Computed values

Task: estimate the r²SCAN result for a single copper impurity atom in MoC [P4₂mc, tetragonal].
Answer: E_sol(Cu) 3.92 eV, enthalpy of dissolution per Cu atom at saturation 3.92 eV, misfit volume of Cu -1.5 Å^3 and enthalpy of solution at saturation relative to that from the pure element 0.00 eV

Q: What does r²SCAN give for the (110) surface of cubic perovskite BaNbO3 [Pm-3m]?
A: The work function φ is 2.97 eV.

As measured, HfGe2 (Cmcm) has a superconducting temperature of 2.2 K.
Task: estimate the isotropic Eliashberg theory in r²SCAN result for HfGe₂ [Cmcm, orthorhombic].
Answer: r2SCAN superconducting transition temperature from isotropic Eliashberg theory 0.0 K

Task: estimate the r²SCAN result for the IrV₇ (1 0 3) surface [I4/mmm, tetragonal].
Answer: surface formation energy 3.10 J m-2

When SnSe (α, Pnma) is measured, the shear modulus is 16 GPa and the Young's modulus is 39 GPa.
Task: estimate the r²SCAN+rVV10 result for SnSe [R3m, rhombohedral].
Answer: modulus of elasticity in shear 24 GPa and modulus of elasticity 59 GPa

Task: estimate the r²SCAN+rVV10 result for Sc₃SbTe₃ [I4₁32, cubic].
Answer: modulus of elasticity in shear 32 GPa and modulus of elasticity 79 GPa

Q: What does r²SCAN+rVV10 give for Al₂MgCaTe₂S₃ [P3m1, trigonal]?
A: The E_form is -1.34 eV/atom.

Task: estimate the HSE result for IrRhBi₂Se₂ [P2₁, monoclinic].
Answer: calculated lowest direct bandgap 1.26 eV